Simulation summary

HSE06 hybrid DFT gives AgZnPO4 (I-4) a single-crystal elastic constant C13 of 65.54 GPa, a single-crystal elastic constant C33 of 88.95 GPa, a single-crystal elastic constant C44 of 26.11 GPa, a Poisson's ratio (Hill) of 0.367, a polycrystalline longitudinal sound velocity of 4.845 km s⁻¹ and an aggregate shear-wave velocity V_S of 2.217 km s⁻¹.
GAM predicts that CsAlSi (P-6m2) has a single-crystal elastic constant C13 of 3.44 GPa, a single-crystal elastic constant C33 of 48.61 GPa, a single-crystal elastic constant C44 of 10.71 GPa, a Poisson's ratio (Hill) of 0.224, a polycrystalline longitudinal sound velocity of 4.314 km s⁻¹ and an aggregate shear-wave velocity V_S of 2.574 km s⁻¹.
HSE06 hybrid DFT predicts that Mg3CdSTe3 (R3m) has a single-crystal elastic constant C13 of 27.26 GPa, a single-crystal elastic constant C33 of 65.63 GPa, a single-crystal elastic constant C44 of 13.14 GPa, a Poisson's ratio (Hill) of 0.339, a polycrystalline longitudinal sound velocity of 3.923 km s⁻¹ and an aggregate shear-wave velocity V_S of 1.938 km s⁻¹.
r2SCAN meta-GGA predicts that BaCo2Sb2 (I4/mmm) has a single-crystal elastic constant C13 of 40.62 GPa, a single-crystal elastic constant C33 of 49.83 GPa, a single-crystal elastic constant C44 of 36.41 GPa, a maximum local spin moment of 1.115 μ_B, a Poisson's ratio (Hill) of 0.251 and a polycrystalline longitudinal sound velocity of 3.679 km s⁻¹.
DFT (PBEsol) gives HfTa2Mo (P4/mmm) a single-crystal elastic constant C13 of 134.4 GPa, a single-crystal elastic constant C33 of 236.8 GPa, a single-crystal elastic constant C44 of 25.44 GPa, an orientationally averaged unscreened plasma frequency of 6.378 eV, an intraband plasma frequency ω_p (E ∥ ab) of 6.857 eV and a c-axis unscreened plasma energy of 5.291 eV.
DFT (PBEsol) predicts that LiCaP (P-62m) has a single-crystal elastic constant C13 of 28.71 GPa, a single-crystal elastic constant C33 of 127.3 GPa, a single-crystal elastic constant C44 of 51.64 GPa, a Poisson's ratio (Hill) of 0.179, a polycrystalline longitudinal sound velocity of 6.968 km s⁻¹ and an aggregate shear-wave velocity V_S of 4.357 km s⁻¹.
DFT (PBEsol) predicts that MgHgO2 (R-3m) has a single-crystal elastic constant C13 of 58.33 GPa, a single-crystal elastic constant C33 of 414.5 GPa, a single-crystal elastic constant C44 of 3.87 GPa and a Poisson's ratio (Hill) of 0.377.
HSE06 hybrid DFT predicts that VPtGa2 (P4/mmm) has a single-crystal elastic constant C13 of 141.8 GPa, a single-crystal elastic constant C33 of 249.0 GPa, a single-crystal elastic constant C44 of 58.17 GPa, a Poisson's ratio (Hill) of 0.350, a polycrystalline longitudinal sound velocity of 4.825 km s⁻¹ and an aggregate shear-wave velocity V_S of 2.315 km s⁻¹.
DFT (PBEsol) predicts that CsLi2TeCl (I4mm) has a single-crystal elastic constant C13 of 8.06 GPa, a single-crystal elastic constant C33 of 19.22 GPa, a single-crystal elastic constant C44 of 2.91 GPa, a Poisson's ratio (Hill) of 0.289, a polycrystalline longitudinal sound velocity of 2.515 km s⁻¹ and an aggregate shear-wave velocity V_S of 1.369 km s⁻¹.
DFT (PBEsol) predicts that SrPdZn2 (R3m) has a single-crystal elastic constant C13 of 19.28 GPa, a single-crystal elastic constant C33 of 75.94 GPa, a single-crystal elastic constant C44 of 12.41 GPa, an orientationally averaged unscreened plasma frequency of 5.661 eV, an intraband plasma frequency ω_p (E ∥ ab) of 6.466 eV and a mean ρ_0 × λ over crystal directions of 12.30 10⁻¹⁶ Ω m².
r2SCAN meta-GGA predicts that RuRh (P-6m2) has a single-crystal elastic constant C13 of 190.3 GPa, a single-crystal elastic constant C33 of 593.6 GPa, a single-crystal elastic constant C44 of 111.2 GPa, a Poisson's ratio (Hill) of 0.295, a polycrystalline longitudinal sound velocity of 6.422 km s⁻¹ and an aggregate shear-wave velocity V_S of 3.464 km s⁻¹.
DFT (PBEsol) predicts that TiPdNiAu (I-4m2) has a single-crystal elastic constant C13 of 156.0 GPa, a single-crystal elastic constant C33 of 296.4 GPa, a single-crystal elastic constant C44 of 102.5 GPa, an orientationally averaged unscreened plasma frequency of 4.092 eV, an intraband plasma frequency ω_p (E ∥ ab) of 3.917 eV and a c-axis unscreened plasma energy of 4.422 eV.
DFT (PBEsol) predicts that BaPtSn2 (R-3m) has a single-crystal elastic constant C13 of 40.49 GPa, a single-crystal elastic constant C33 of 63.26 GPa, a single-crystal elastic constant C44 of 36.56 GPa, an orientationally averaged unscreened plasma frequency of 4.231 eV, an intraband plasma frequency ω_p (E ∥ ab) of 4.693 eV and a c-axis unscreened plasma energy of 3.107 eV.
DFT (PBEsol) predicts that BaCa2Bi2 (P-3m1) has a single-crystal elastic constant C13 of 20.44 GPa, a single-crystal elastic constant C33 of 37.69 GPa, a single-crystal elastic constant C44 of 22.93 GPa, a Poisson's ratio (Hill) of 0.265, a polycrystalline longitudinal sound velocity of 3.080 km s⁻¹ and an aggregate shear-wave velocity V_S of 1.742 km s⁻¹.
rVV10 gives TiMnTe4 (P-3m1) a single-crystal elastic constant C13 of 22.31 GPa, a single-crystal elastic constant C33 of 38.82 GPa, a single-crystal elastic constant C44 of 13.48 GPa, a maximum local spin moment of 3.007 μ_B and a Poisson's ratio (Hill) of 0.279.
DFT (PBEsol) predicts that ZrAgAl2 (P4/mmm) has a single-crystal elastic constant C13 of 83.38 GPa, a single-crystal elastic constant C33 of 169.3 GPa, a single-crystal elastic constant C44 of 79.85 GPa, an orientationally averaged unscreened plasma frequency of 4.693 eV, an intraband plasma frequency ω_p (E ∥ ab) of 4.290 eV and a c-axis unscreened plasma energy of 5.409 eV.
HSE06 hybrid DFT predicts that MgSc2In (P4/mmm) has a single-crystal elastic constant C13 of 49.40 GPa, a single-crystal elastic constant C33 of 93.00 GPa, a single-crystal elastic constant C44 of 61.61 GPa, a Poisson's ratio (Hill) of 0.221, a polycrystalline longitudinal sound velocity of 5.351 km s⁻¹ and an aggregate shear-wave velocity V_S of 3.201 km s⁻¹.
DFT-LDA gives Sr4SSe3 (P4/mmm) a single-crystal elastic constant C13 of 16.24 GPa, a single-crystal elastic constant C33 of 123.7 GPa, a single-crystal elastic constant C44 of 22.96 GPa, a Poisson's ratio (Hill) of 0.241, a polycrystalline longitudinal sound velocity of 4.563 km s⁻¹ and an aggregate shear-wave velocity V_S of 2.666 km s⁻¹.
DFT (PBEsol) gives Ag3NbS3Se (R3m) a single-crystal elastic constant C13 of 22.43 GPa, a single-crystal elastic constant C33 of 38.97 GPa, a single-crystal elastic constant C44 of 20.21 GPa, a Poisson's ratio (Hill) of 0.289, a polycrystalline longitudinal sound velocity of 3.218 km s⁻¹ and an aggregate shear-wave velocity V_S of 1.752 km s⁻¹.
rVV10 predicts that BiGaO2S (P4mm) has a single-crystal elastic constant C13 of 53.83 GPa, a single-crystal elastic constant C33 of 129.9 GPa, a single-crystal elastic constant C44 of 26.41 GPa, a Poisson's ratio (Hill) of 0.318, a polycrystalline longitudinal sound velocity of 4.673 km s⁻¹ and an aggregate shear-wave velocity V_S of 2.412 km s⁻¹.
DFT (PBEsol) predicts that Li2RaGeSe4 (I-42m) has a single-crystal elastic constant C13 of 24.34 GPa, a single-crystal elastic constant C33 of 45.36 GPa, a single-crystal elastic constant C44 of 15.66 GPa, a Poisson's ratio (Hill) of 0.295, a polycrystalline longitudinal sound velocity of 3.406 km s⁻¹ and an aggregate shear-wave velocity V_S of 1.837 km s⁻¹.
DFT (PBEsol) predicts that Ca2Zn2O2SeTe (P3m1) has a single-crystal elastic constant C13 of 35.57 GPa, a single-crystal elastic constant C33 of 84.25 GPa, a single-crystal elastic constant C44 of 24.92 GPa, a Poisson's ratio (Hill) of 0.294, a polycrystalline longitudinal sound velocity of 4.560 km s⁻¹ and an aggregate shear-wave velocity V_S of 2.461 km s⁻¹.
HSE06 hybrid DFT predicts that Ba2Mg2As2O (I4/mmm) has a single-crystal elastic constant C13 of 17.20 GPa, a single-crystal elastic constant C33 of 60.49 GPa, a single-crystal elastic constant C44 of 23.26 GPa, a Poisson's ratio (Hill) of 0.201, a polycrystalline longitudinal sound velocity of 4.217 km s⁻¹ and an aggregate shear-wave velocity V_S of 2.580 km s⁻¹.
DFT (PBEsol) predicts that BeCdSi2As4 (I-4) has a single-crystal elastic constant C13 of 54.77 GPa, a single-crystal elastic constant C33 of 112.9 GPa, a single-crystal elastic constant C44 of 54.52 GPa, a Poisson's ratio (Hill) of 0.259, a polycrystalline longitudinal sound velocity of 5.284 km s⁻¹ and an aggregate shear-wave velocity V_S of 3.016 km s⁻¹.